Task: estimate the HSE06 result for a neutral Sn-on-Au antisite (next to 1 Au, 1 In and 6 Sn) in PdAu3In3Sn3 in P3m1 (30-atom cell) (remark: doubtful).
Answer: density of states within about 0.4 eV of the Fermi energy 0.330 states/eV per atom

Q: What does PBEsol give for tetragonal RhIn4 in No. 123?
A: The density of states within about 0.2 eV of the Fermi energy is 0.530 states/eV per atom.

Task: estimate the PET-OMAD-S+D3(BJ) (machine-learned potential) result for a sheet of Pb2CdI6 in P-31m (2 layers).
Answer: energy of cleavage 0.35 J/m2

Q: What does vdW-DF-cx give for a neutral Ti-on-Zn antisite in ZnTiF6 in Fm-3m (32-atom cell)?
A: The M_tot per cell is 2 μB and the largest on-site spin moment is 0.861 μB.

Q: What does r²SCAN give for tetragonal HfRhCoIn in No. 119?
A: The density of states within about 0.4 eV of the Fermi energy is 0.312 states/eV per atom and the largest on-site spin moment is 1.508 μB.

Task: estimate the r²SCAN result for monoclinic K2H2VOF5 in No. 15.
Answer: largest on-site spin moment 1.622 μB

Task: estimate the PBEsol+DMFT result for the cubic ScRu2Bi(110) surface in No. 225 (t_film = 4.5 Å).
Answer: largest screened d-shell local moment in the paramagnetic phase 0.194 μB, largest instantaneous d-shell moment m_inst 1.499 μB and quasiparticle mass enhancement factor m*/mb 1.227

Q: What does LAK give for a neutral Ni monovacancy (VNi) in rhombohedral Hf2NiAl3 in No. 166 (supercell size: 24 atoms, reference: pure elements) (remark: doubtful: it includes the strain energy of another functional's geometry)?
A: The energy of formation is 2.73 eV.

Q: What does rVV10 give for monoclinic CuRuBr6 in No. 12 (remark: doubtful)?
A: The heat of formation is -0.55 eV/atom.

Task: estimate the PBEsol result for tetragonal RbIn4I5 in No. 87.
Answer: me* 0.36 m_e

Q: What does r²SCAN give for Pb substituting for In in CrPt6In in P4/mmm (1 in 4)?
A: The density of states within about 0.4 eV of the Fermi energy is 0.892 states/eV per atom, the spin polarization near the Fermi level is 39.10 %, the M_tot per cell is 12.18 μB and the largest on-site spin moment is 3.149 μB.

Q: What does r2SCAN+D3(BJ) give for Cl substituting for S (site 5 of 7) in TaW3S7Se in Pm (1 in 28)?
A: The cell length a is 5.583 angstrom, the b-axis length is 3.223 angstrom, the length of lattice vector c is 12.40 angstrom, the doped-site bond distance d_avg, averaged over the 3 nearest neighbours is 2.495 angstrom and the ΔV_atom/V_atom is 0.008 %.

Q: What does SevenNet-0 (machine-learned potential) give for Ag substituting for Hg in Mg3HgZn2Te6 in P3m1 (1 in 4)?
A: The energy of substitution is 0.11 eV.

Q: What does r²SCAN give for a neutral Ta monovacancy (VTa) (next to 4 Co and 8 Ru) in tetragonal Ta2Ru5Co in No. 123 (supercell size: 32 atoms, reference: pure elements) (remark: doubtful: the cells may be in different spin or electronic states, so their differences needn't come from the stated change)?
A: The energy of formation is 3.87 eV.

Q: What does PBEsol+U give for Rh substituting for Pd in delafossite PdCoO2 in R-3m (14.3% Rh)?
A: The density of states within about 0.4 eV of the Fermi energy is 0.253 states/eV per atom.

Q: What does HISS give for the orthorhombic RaAg2SnSe4(010) surface in No. 23 (t_film = 11.3 Å)?
A: The electron affinity is 3.85 eV.

Q: What does PBEsol give for Sn substituting for Nb in LiNbO2 in P63/mmc (1 in 8) (remark: doubtful: the moment doesn't fit the electron count, so bands are partly filled on this k-mesh)?
A: The computed width of the largest electronic gap close to EF is 0.785 eV and the computed electronic gap between occupied and empty levels is 0.000 eV.

Q: What does PBEsol give for tetragonal RhNi4 in No. 139?
A: The wavenumber of the lowest-lying optical phonon at the Brillouin zone centre (negative if imaginary) is 121.0 cm⁻¹.

Q: What does PBEsol give for the tetragonal Mg4HfAg5(101) surface in No. 123 (t_film = 12.5 Å)?
A: The work function Φ is 3.91 eV.

Task: estimate the r²SCAN result for a neutral Al-on-Ag antisite (site 1 of 2) in Ag4Al3 in R3 (28-atom cell).
Answer: average outward displacement of the defect's nearest neighbors -0.016 angstrom and largest host-atom relaxation distance 0.056 angstrom

Q: What does HSE06 give for the tetragonal La2Y4Sn3O2(101) surface in No. 139 (t_film = 9.1 Å)?
A: The E_vac − E_VBM is 2.61 eV.

Task: estimate the PBEsol result for Sc5ZrSb6 in C2/m.
Answer: volume 24.3 A^3/atom

Task: estimate the rMS-RPBEl result for Ga substituting for Co (GaCo) in C15 NbCo2 in No. 227 (1/16 substitution).
Answer: density of states within about 0.4 eV of the Fermi energy 1.364 states/eV per atom

Q: What does PBEsol+DMFT give for Nb substituting for Hf (NbHf) (site 1 of 2) in trigonal Pb3Hf2TiO9 in No. 156 (1/4 substitution)?
A: The largest screened d-shell local moment in the paramagnetic phase is 0.166 μB and the largest instantaneous d-shell moment m_inst is 1.351 μB.